First-principles data

compound & symmetry & system & functional & remark & result & observed \\
\hline
HfGeO4 & I41/a & Pb substituting for Ge, 1 in 4 & mBEEF & doubtful: it includes the strain energy of another functional's geometry & substitution energy 3.76 eV & - \\
InGeGaTe3 & P3m1, No. 156 & - & DFT-LDA & - & density of states within about 0.4 eV of the Fermi level 0.395 states/eV per atom & - \\
Ba2V2O5 & P4/mmm, No. 123 & neutral Vac_V defect, 36-atom cell & HISS & - & net spin moment of the cell 11 μB; largest spin moment on one atom 1.674 μB & - \\
ZrTiSnS6 & P3m1, No. 156 & Sc_Ti defect, 1 in 4 & PET-OMat-S (machine-learned potential) & doubtful: it includes the strain energy of another functional's geometry & substitution energy -0.46 eV & - \\
Cd2Hg2SeTe3 & P-4m2, No. 115 & - & GGA-PBEsol & - & elastic constant C33 53.48 GPa; elastic constant C44 20.19 GPa; Poisson's ratio (Hill average) 0.356 & - \\
HoRu2Si2 & I4/mmm & (100) surface, 4.1 Å film & HSE & - & work function 4.31 eV & - \\
NaTl2CrCl6(11-20) & P-3m1, No. 164 & 13.8 Å film & HISS & - & largest spin moment on one atom 2.894 μB & - \\
A15 Mo3Ge & - & - & GGA-PBEsol & - & lattice constant a 4.904 Å & a = 4.932 Å (β-W type) \\
In2Al3P3As2(100) & Imm2, No. 44 & 8.1 Å film & HSE & - & mean distance to the nearest neighbour 2.403 Å; distance between the film's outermost nuclei 7.135 Å; shortest distance between two atoms 2.328 Å & - \\
ordered W0.5Mo0.5Rh & Pmm2, No. 25 & neutral V_Mo defect, 32-atom cell, from the pure elements & r²SCAN & - & formation energy 2.71 eV & - \\
Pb2TiSnO6 & R3, No. 146 & - & HSE & - & computed widest gap near the Fermi level 3.630 eV; computed gap between filled and empty levels 3.630 eV & - \\
La3Zn2Al(110) & P4/mmm, No. 123 & 10.4 Å film & GGA-PBEsol & - & density of states within about 0.2 eV of the Fermi level 0.892 states/eV per atom & - \\
ordered ZnSe0.125Te0.875 & Pmm2, No. 25 & - & M08-SO & - & median energy of the optical transitions 6.882 eV & - \\
FePdAl2(110) & P4/mmm, No. 123 & 8.3 Å film & GGA-PBEsol & - & density of states within about 0.2 eV of the Fermi level 0.710 states/eV per atom; spin polarisation near the Fermi level -34.51 %; largest spin moment on one atom 1.478 μB & - \\
SnGe8Si3 & Cm, No. 8 & neutral V_Ge defect (site 6 of 8), 24-atom cell & r²SCAN & - & largest shift of a host atom 1.945 Å & - \\
RuCo2Ni3Al6 & Pmm2, No. 25 & - & r²SCAN & - & bulk modulus 183 GPa & - \\
Ca2Ni2Ge(100) & C2/c, No. 15 & 8.9 Å film & GGA-PBEsol & - & work function 2.89 eV & - \\
TaNb2VN4(11-20) & P-6m2, No. 187 & 4.3 Å film & EV93 & - & work function 3.45 eV & - \\
Ti4RuAg(110) & P4/mmm, No. 123 & 6.4 Å film & HSEsol & - & computed band gap 0.00 eV & - \\
2H-gallium arsenide & - & Au_Ga defect, 1 in 18 & optB88-vdW & - & computed gap between filled and empty levels 0.000 eV & - \\
RbNa2Au3BiSb & R3m, No. 160 & - & GGA-PBEsol & - & transverse speed of sound in a polycrystal 1.344 km/s; elastic Debye temperature 149.1 K & - \\
Ti3IrO & Cmcm & (110) surface, 11.4 Å film & HSE12s & - & computed band gap 0.00 eV & - \\
Ta2W4Ga7B & C2, No. 5 & - & GGA-PBEsol & - & formation energy 0.21 eV per atom & - \\
Mo2CrRuN4 & P-3m1, No. 164 & O_N defect (next to 3 Mo and 3 Ru), 1 in 16 & HSE & - & density of states within about 0.4 eV of the Fermi level 0.281 states/eV per atom; spin polarisation near the Fermi level -3.21 %; net spin moment of the cell 5.145 μB; largest spin moment on one atom 2.460 μB & - \\
SrPd4Bi2(001) & P42/mnm, No. 136 & 10.9 Å film & HSE & doubtful: it includes the strain energy of another functional's geometry & surface energy 0.92 J/m² & - \\
Mg2CdHgTe4 & I-4, No. 82 & neutral Te_i defect, 32-atom cell & HSE & - & computed widest gap near the Fermi level 1.201 eV; computed gap between filled and empty levels 1.201 eV & - \\
NbGaF6(001) & Fm-3m, No. 225 & 9.0 Å film & GGA-PBEsol & - & electron affinity 4.06 eV & - \\
Mn3SnN & Pm-3m, No. 221 & C_N defect, 1 in 7 & PET-OMat-S (machine-learned potential) & - & substitution energy 0.74 eV & - \\
CsPdTe(010) & C2/m, No. 12 & 9.1 Å film & GGA-PBEsol & - & surface energy 0.62 J/m² & - \\
1T-vanadium diselenide & - & Cd_V defect, 1 in 9 & PBEsol+DMFT & - & largest lasting moment of a d shell in the paramagnet 0.866 μB; largest instantaneous moment of a d shell 2.058 μB & - \\
TiNbW2Al12 & Pmmm, No. 47 & neutral V_W defect, 32-atom cell, from the pure elements & HSE & doubtful: it includes the strain energy of another functional's geometry & formation energy 0.75 eV & - \\
Co13Ga3 & Amm2 & Al substituting for Ga (next to 11 Co and 1 Ga), 1 in 6 & GGA-PBEsol & - & substitution energy -0.40 eV & - \\